DFT results

| crystal | space group | system | theory | remark | overall reaction energy per atom removed [eV] |
|---|---|---|---|---|---|
| bulk HfF4 | C2/c | etch reaction HfF4(s) + 3 C2H6(g) → HfF(C2H5)3(g) + 3 HF(g) | RPBE//r2SCAN+rVV10 | only r2SCAN+rVV10 has a lab check's verdict | 7.96 |
| clean SnO2(110) (rutile) | - | reaction Sn* + 4 Hhfac(g) → Sn vacancy holding 4 H + Sn(hfac)4(g) at a top Sn atom (originally bonded to 5 O), surface area of 1.29 nm² per cell | RPBE//r2SCAN+rVV10 | r2SCAN+rVV10 missed its lab check on which materials etch; sensitive to the slab's thickness | -0.03 |
| clean NiO(100) | - | reaction Ni* + 2 CH3COOH(g) → Ni vacancy holding 2 H + Ni(CH3COO)2(g) at a top Ni atom (originally bonded to 5 O), surface area of 1.38 nm² per cell | rev-vdW-DF2//r2SCAN+rVV10 | r2SCAN+rVV10 missed its lab check on which materials etch; a structure isn't fully relaxed; another spin state is close in energy | 0.12 |
| clean TiO2(110) (rutile) | - | reaction Ti* + 4 HCOOH(g) → Ti vacancy holding 4 H + Ti(HCOO)4(g) at a top Ti atom (originally bonded to 5 O), surface area of 1.15 nm² per cell | HSE06-D3(BJ)//r2SCAN+rVV10 | r2SCAN+rVV10 missed its lab check on which materials etch; sensitive to the slab's thickness | -0.37 |
| α-AlF3(01-12) with a single AlF3 ad-unit | - | reaction Al* + 3 F* + HNMe2(g) → AlF2(NMe2)(g) + HF(g) at the added Al atom (originally bonded to 5 F), surface area of 1.92 nm² per cell | rev-vdW-DF2//r2SCAN+rVV10 | r2SCAN+rVV10 missed its lab check on which materials etch | 3.70 |
| amorphous HfO2 surface with an F coverage of 6.7 nm⁻² | - | reaction Hf* + 4 F* + 2 SiBr4(g) → Hf vacancy + HfF2Br2(g) + 2 SiFBr3(g) at a top Hf atom (originally bonded to 5 F and 1 O), surface area of 1.19 nm² per cell | HSE06-D3(BJ)//r2SCAN+rVV10 | r2SCAN+rVV10 missed its lab check on which materials etch; one patch of a glass that a learned potential made; the surface is metastable, as it has a lower form | 3.39 |
| (100) surface of HfF4 with one extra HfF4 unit | - | reaction Hf* + 4 F* + PMe3(g) → HfF4(PMe3)(g) at the added Hf atom (originally bonded to 6 F), surface area of 1.52 nm² per cell | ωB97M-V//r2SCAN+rVV10 | not checked against measurements | 1.23 |
| bulk solid ScF3 | Pm-3m | etch reaction ScF3(s) + 2 CH3OH(g) → ScF(OCH3)2(g) + 2 HF(g) | HSE06-D3(BJ)//r2SCAN+rVV10 | only r2SCAN+rVV10 has a lab check's verdict | 4.66 |
| pristine α-Al2O3(0001) | - | reaction Al* + 3 HCl(g) + NH3(g) → Al vacancy holding 3 H + AlCl3(NH3)(g) at a top Al atom (originally bonded to 3 O), surface area of 1.37 nm² per cell | rev-vdW-DF2//r2SCAN+rVV10 | not checked against measurements | -2.78 |
| bixbyite-structure Y2O3(111) fluorinated to 3.1 F per nm² | - | reaction Y* + 3 F* + CH4(g) → Y vacancy + YF2(CH3)(g) + HF(g) at a top Y atom (originally bonded to 3 O and 3 F), surface area of 1.94 nm² per cell | HSE06-D3(BJ)//r2SCAN+rVV10 | r2SCAN+rVV10 missed its lab check on which materials etch | 11.16 |
| bulk solid GaF3 | R-3c | etch reaction GaF3(s) + CH3OH(g) → GaF2(OCH3)(g) + HF(g) | ωB97M-V//r2SCAN+rVV10 | only r2SCAN+rVV10 has a lab check's verdict | 2.96 |
| bulk solid ZnCl2 | Pna21 | etch reaction ZnCl2(s) + N2H4(g) → ZnCl2(N2H4)(g) | ωB97M-V//r2SCAN+rVV10 | only r2SCAN+rVV10 has a lab check's verdict | 0.55 |
| bare wz-ZnO(10-10) | - | reaction Zn* + 2 HCl(g) + PEt3(g) → Zn vacancy holding 2 H + ZnCl2(PEt3)(g) at a top Zn atom (originally bonded to 3 O), surface area of 1.34 nm² per cell | ωB97M-V//r2SCAN+rVV10 | not checked against measurements | -2.39 |
| bulk NiCl2 | R-3m | etch reaction NiCl2(s) + HNMe2(g) → NiCl(NMe2)(g) + HCl(g) | RPBE//r2SCAN+rVV10 | only r2SCAN+rVV10 has a lab check's verdict | 1.52 |
| bixbyite-structure In2O3(111) fluorinated to 3.4 F per nm² | - | reaction In* + 3 F* + 3 Al(CH3)3(g) → In vacancy + In(CH3)3(g) + 3 AlF(CH3)2(g) at a top In atom (originally bonded to 3 O and 3 F), surface area of 1.78 nm² per cell | ωB97M-V//r2SCAN+rVV10 | r2SCAN+rVV10 missed its lab check on which materials etch | 2.78 |
| bulk solid LiF | Fm-3m | etch reaction LiF(s) + Hhfac(g) → Li(hfac)(g) + HF(g) | RPBE//r2SCAN+rVV10 | only r2SCAN+rVV10 has a lab check's verdict | 1.31 |
| ZnF2(110) | - | reaction Zn* + 2 F* + PMe3(g) → Zn vacancy + ZnF2(PMe3)(g) at a top Zn atom (originally bonded to 5 F), 1.65 nm² cell | rev-vdW-DF2//r2SCAN+rVV10 | not checked against measurements | 2.16 |
| fluorine-terminated m-ZrO2(-111) with a F surface density of 18.0 nm⁻² | - | reaction Zr* + 4 F* + 4 Si(CH3)3(OCH3)(g) → Zr vacancy + Zr(OCH3)4(g) + 4 SiF(CH3)3(g) at a top Zr atom (originally bonded to already come out onto the surface, 6.4 Å from its site, and has 6 F), 1.33 nm² cell of a rebuilt version of the surface | HSE06-D3(BJ)//r2SCAN+rVV10 | r2SCAN+rVV10 missed its lab check on which materials etch; the surface has many rebuilt forms, and lower ones may exist; the surface is metastable, as it has a lower form | 2.16 |
| (10-14) MgCl2 | - | reaction Mg* + 2 Cl* + PEt3(g) → Mg vacancy + MgCl2(PEt3)(g) at a top Mg atom (originally bonded to 5 Cl), surface area of 1.56 nm² per cell | HSE06-D3(BJ)//r2SCAN+rVV10 | not checked against measurements | 2.13 |
| (0001) LaF3 | - | reaction La* + 3 F* + 3 HCOOH(g) → La vacancy + La(HCOO)3(g) + 3 HF(g) at a top La atom (originally bonded to 9 F), surface area of 1.33 nm² per cell | HSE06-D3(BJ)//r2SCAN+rVV10 | r2SCAN+rVV10 missed its lab check on which materials etch | 5.60 |
| ZrF4 in amorphous form | - | reaction Zr* + 4 F* + 3 HCl(g) → Zr vacancy + ZrFCl3(g) + 3 HF(g) at a top Zr atom (originally bonded to 6 F), surface area of 1.39 nm² per cell | ωB97M-V//r2SCAN+rVV10 | r2SCAN+rVV10 missed its lab check on which materials etch; one site of one small amorphous model | 3.63 |
| bulk solid YF3 | Pnma | etch reaction YF3(s) + CH4(g) → YF2(CH3)(g) + HF(g) | RPBE//r2SCAN+rVV10 | only r2SCAN+rVV10 has a lab check's verdict | 5.27 |
| bulk solid CoCl2 | R-3m | etch reaction CoCl2(s) + HBr(g) → CoClBr(g) + HCl(g) | RPBE//r2SCAN+rVV10 | only r2SCAN+rVV10 has a lab check's verdict | 0.63 |
| bulk solid SnF4 | I4/mmm | etch reaction SnF4(s) + Hacac(g) → SnF3(acac)(g) + HF(g) | r2SCAN+rVV10 | - | 1.61 |
| HfOF2 in amorphous form | - | reaction Hf* + 4 F* + 2 HCl(g) → Hf vacancy + HfF2Cl2(g) + 2 HF(g) at a top Hf atom (originally bonded to 6 F), surface area of 1.39 nm² per cell | ωB97M-V//r2SCAN+rVV10 | r2SCAN+rVV10 missed its lab check on which materials etch; one site of one small amorphous model | 3.42 |
| Ag(111) carrying one adatom | - | reaction Ag* + HI(g) + PMe3(g) → AgI(PMe3)(g) + 0.5 H2(g) at the added Ag atom (originally bonded to 3 Ag), surface area of 1.80 nm² per cell | rev-vdW-DF2//r2SCAN+rVV10 | not checked against measurements | -1.18 |
| bulk solid MgF2 | P42/mnm | etch reaction MgF2(s) + HCl(g) → MgFCl(g) + HF(g) | RPBE//r2SCAN+rVV10 | only r2SCAN+rVV10 has a lab check's verdict | 2.86 |
| fluorinated β-Ga2O3(010), with 11.6 F per nm² | - | reaction Ga* + 3 F* + 2 H2(g) → Ga vacancy + GaH2F(g) + 2 HF(g) at a top Ga atom (originally bonded to 3 F and 2 O), 1.37 nm² cell | HSE06-D3(BJ)//r2SCAN+rVV10 | r2SCAN+rVV10 missed its lab check on which materials etch; the surface is metastable, as it has a lower form | 5.12 |
| (10-10) LaCl3 | - | reaction La* + 3 Cl* + NH3(g) → La vacancy + LaCl3(NH3)(g) at a top La atom (originally bonded to 8 Cl), surface area of 1.96 nm² per cell | RPBE//r2SCAN+rVV10 | not checked against measurements | 1.24 |
| fluorine-terminated m-ZrO2(-111) with a F surface density of 18.0 nm⁻² | - | reaction Zr* + 4 F* + Sn(acac)2(g) → Zr vacancy + ZrF3(acac)(g) + SnF(acac)(g) at a top Zr atom (originally bonded to already come out onto the surface, 6.4 Å from its site, and has 6 F), 1.33 nm² cell of a rebuilt version of the surface | rev-vdW-DF2//r2SCAN+rVV10 | r2SCAN+rVV10 missed its lab check on which materials etch; the surface has many rebuilt forms, and lower ones may exist; the surface is metastable, as it has a lower form | 1.63 |
| bulk solid MgO | Fm-3m | etch reaction MgO(s) + 2 HCl(g) + CO(g) → MgCl2(CO)(g) + H2O(g) | ωB97M-V//r2SCAN+rVV10 | only r2SCAN+rVV10 has a lab check's verdict | 1.07 |
| Cu(s) | Fm-3m | etch reaction Cu(s) + HCl(g) + PEt3(g) → CuCl(PEt3)(g) + 0.5 H2(g) | rev-vdW-DF2//r2SCAN+rVV10 | only r2SCAN+rVV10 has a lab check's verdict | -0.39 |